DFT-LDA run on YSc4AlN6 in P2/m, neutral Al-on-Sc antisite (site 2 of 2), 24-atom cell, from the pure elements (remark: doubtful: it includes the strain energy of another functional's geometry) finished: defect formation energy = 2.43 eV
DFT (r2SCAN) run on tetragonal HfNbZn2 in P4/mmm, neutral missing Zn atom, supercell size: 32 atoms, reference: pure elements finished: defect formation energy = 2.40 eV
MACE-MPA-0 (machine-learned potential) run on triclinic BaPt2InSn in P-1, neutral antisite Sn on the In sublattice, supercell size: 30 atoms, reference: pure elements finished: defect formation energy = -0.22 eV
r2SCAN+SOC run on Ca3Au4Zn7 in P-1, neutral Zn vacancy (next to 4 Au, 4 Ca and 3 Zn), 28-atom cell, from the pure elements (remark: doubtful: it includes the strain energy of another functional's geometry) finished: defect formation energy = 0.67 eV
r2SCAN+rVV10 run on hexagonal SiBi3O7 in P63, neutral missing Si atom, supercell size: 44 atoms, reference: pure elements finished: defect formation energy = 10.42 eV
PET-OMat-S (machine-learned potential) run on Ti2TaSi6 in C222, neutral Ta-on-Ti antisite, 36-atom cell, from the pure elements finished: defect formation energy = 0.17 eV
DFT-LDA run on orthorhombic CdHg3Zn4Te8 in Pmm2, neutral missing Te atom (next to 1 Cd, 2 Hg and 1 Zn), supercell size: 32 atoms, reference: pure elements (remark: doubtful: it includes the strain energy of another functional's geometry) finished: defect formation energy = 2.54 eV
DFT (r2SCAN) run on tetragonal TaFePt2 in I4/mmm, neutral antisite Pt on the Fe sublattice, supercell size: 36 atoms, reference: pure elements finished: defect formation energy = -0.39 eV